r2SCAN+rVV10 predicts that Cl substituting for As in zinc-blende GaAs (space group F-43m) (1 in 27) (remark: doubtful) has a substitution energy E_sub of 1.60 eV.